First-principles data

When TlHf2ZrS6 (P-62m) is calculated with r2SCAN, the mass density is 5.55 g/cm^3, the energy above the lowest-energy combination of other phases is 20 meV per atom, the cohesive energy (E_coh) is 5.44 eV atom⁻¹ and the DOS(EF) is 0.33 per eV per atom.
We ran r2SCAN+rVV10 on Gd2CI2 (P-3m1) and found that its mass density is 6.96 g/cm^3, its energy above the lowest-energy combination of other phases is 50 meV per atom and its cohesive energy (E_coh) is 4.97 eV atom⁻¹.
When ordered Ga0.5Al1.5O3 (Pna21) is calculated with r2SCAN, the mass density is 4.45 g/cm^3, the energy above the lowest-energy combination of other phases is 22 meV per atom and the cohesive energy (E_coh) is 6.04 eV atom⁻¹.
We ran r2SCAN+U on Pb2NiF6 (I4/mmm) and found that its mass density is 7.99 g/cm^3.
We ran r2SCAN on SrLaNi2N2 (P-4m2) and found that its mass density is 6.20 g/cm^3, its energy above the lowest-energy combination of other phases is 5 meV per atom, its cohesive energy (E_coh) is 4.92 eV atom⁻¹ and its DOS(EF) is 0.22 per eV per atom.
When MoAl3 (P63/mmc) is calculated with r2SCAN, the mass density is 4.43 g/cm^3, the cohesive energy (E_coh) is 4.10 eV atom⁻¹ and the DOS(EF) is 0.606 per eV per atom.
When BeZr6I12 (R-3) is calculated with r2SCAN+rVV10, the mass density is 5.54 g/cm^3, the energy above the lowest-energy combination of other phases is -46 meV per atom and the cohesive energy (E_coh) is 4.06 eV atom⁻¹.
We ran r2SCAN on CaZnF4 (I41/a) and found that its mass density is 3.97 g/cm^3, its energy above the lowest-energy combination of other phases is 13 meV per atom and its cohesive energy (E_coh) is 4.58 eV atom⁻¹.